SiF3–PH2 in aqueous solution, before any attack on the bond shown by the dash | ωB97M-V/SMD//B3LYP-D4 | Si-P Wiberg bond order (bond to the leaving group) 1 | intrinsic atomic orbital charge on the central Si 1.80 e | intrinsic atomic orbital charge on the leaving P -0.12 e | HOMO energy -10.393 eV | LUMO energy (may be a diffuse state) 0.797 eV